Computed values

At the r2SCAN on r2SCAN+rVV10 geometries level, a Zn atom (in HOZn; bonded to O, and to 2 O of the surface) of the adsorbed product of the step O-ZnEt* + H2O → O-Zn(OH)* + C2H6 (earlier: ZnEt2 binds at O-H and loses Et as C2H6) on hydroxylated bixbyite In2O3(111), with 3.4 bridging OH per nm² (coverage 0.56 per nm²) (remark: the product may have lower forms) shows a Bader charge of Zn (ground state) of 1.24 e, a Bader charge of Zn (with the core hole, counting its charge) of 1.83 e and an adsorbate's gain of Bader electrons with the core hole (which overstates the charge transfer) of 0.31.
At the r²SCAN level, Zn migration by the interstitial mechanism in Ta4N5 (I4/m) shows a Bader charge of Zn (at the transition state) of 1.22 e, a magnetic moment of Zn (at the transition state) of 0 μB, a relaxation volume (at the transition state) of 15.4 Å³ and a shortest Zn-N distance (at the transition state) of 1.96 Å.
According to r2SCAN on r2SCAN+rVV10 geometries, a surface Zn atom (bonded to 3 O, and to Cl of the adsorbate; level with the adsorbate-free surface's top heavy atom) beside reacted BCl3 (split into BCl2 (on O and Zn) and Cl (on Zn)) on clean (10-10) surface of wurtzite ZnO (surface concentration Γ = 0.75 nm⁻²) (remark: other products may be lower) has a Bader charge of Zn (ground state) of 1.26 e and a Bader charge of Zn (with the core hole, counting its charge) of 1.83 e.
According to r²SCAN, Zn_Ta in a-Ta39Al14N47 (averaged over sites) (remark: a learned potential made the glass) has a Bader charge of Zn of 0.47 e, a Bader volume of Zn of 13.1 Å³, a magnetic moment of Zn of 0 μB and a distance from Zn to its nearest atom of 2.08 Å.
At the r²SCAN level, Zn migration by the vacancy mechanism in IrSi (Pnma) (on Si's site, paired with a vacancy of Si, axes b < a < c) shows a Bader charge of Zn (at the transition state) of 0.45 e, a magnetic moment of Zn (at the transition state) of 0 μB, a relaxation volume (at the transition state) of 0.3 Å³, a shortest Zn-Si distance (at the transition state) of 2.37 Å and a shortest Zn-Ir distance (at the transition state) of 2.46 Å.
According to r²SCAN, Zn at the Ga position next to an As vacancy defect (ZnGa–VAs) in zinc-blende GaAs (F-43m) (charge 0, atom: Zn with 3 As at 2.38 Å, part of the defect) (remark: the vacancy's electrons may be shared out unevenly) has a Bader charge of Zn (ground state) of 0.53 e.
At the r²SCAN level, Zn migration by the interstitial mechanism in NbSi2 (P6222) shows a Bader charge of Zn (in the lowest state) of -0.97 e, a magnetic moment of Zn (in the lowest state) of 0 μB, a relaxation volume (in the lowest state) of 18.4 Å³, a shortest Zn-Si distance (in the lowest state) of 2.19 Å and a shortest Zn-Nb distance (in the lowest state) of 2.68 Å.
According to r²SCAN, Zn interstitial in a-SiBCN with 8% H (for q = +2, averaged over cells with only the lowest-energy site of each counted) (remark: the glass is a bond-switching model; charge or spin leaves the guest in some cells; the guest binds to a flaw of the glass in some cells) has a Bader charge of Zn of 1.17 e and a net spin moment of 0.0 μB.
At the r²SCAN level, Zn diffusing by the vacancy mechanism in PtAl2 (Fm-3m) (Al-site substitutional–vacancy pair, vacancy also on the Al site) shows a Bader charge of Zn (in the lowest state) of 0.41 e, a magnetic moment of Zn (in the lowest state) of 0 μB, a relaxation volume (in the lowest state) of -5.4 Å³, a shortest Zn-Pt distance (in the lowest state) of 2.58 Å and a shortest Zn-Al distance (in the lowest state) of 2.93 Å.
At the r²SCAN level, Zn migration by the vacancy mechanism in NbAl3 (I4/mmm) (on Al's site, paired with a vacancy of Al) shows a Bader charge of Zn (in the lowest state) of -0.46 e, a magnetic moment of Zn (in the lowest state) of 0 μB, a relaxation volume (in the lowest state) of -2.2 Å³, a shortest Zn-Nb distance (in the lowest state) of 2.72 Å and a shortest Zn-Al distance (in the lowest state) of 2.84 Å.
According to r²SCAN, a vacancy of S next to a vacancy of S in zinc-blende ZnS (F-43m) (charge -2) (remark: the vacancy's electrons may be shared out unevenly) has a Bader charge of Zn (mean over 2 atoms 3.6 Å from the defect's centre) of 0.58 e, a Bader charge of Zn (one atom 4.0 Å from the defect's centre) of 0.93 e, a Bader charge of S (mean over 2 atoms 4.1 Å from the defect's centre) of -0.94 e, a Bader charge of S (one atom 4.2 Å from the defect's centre) of -0.94 e, a Bader charge of S (mean over 4 atoms 4.9 Å from the defect's centre) of -0.95 e and a Bader charge of S (mean over 2 atoms 5.0 Å from the defect's centre) of -0.95 e.
At the r²SCAN level, an extra Zn atom in amorphous Ir45Ta55 (relaxed from the largest voids, mean over sites) (remark: a learned potential made the glass) shows a Bader charge of Zn (at rest) of -0.09 e, a Bader volume of Zn (at rest) of 12.5 Å³, a magnetic moment of Zn (at rest) of 0 μB and a distance from Zn to its nearest atom (at rest) of 2.49 Å.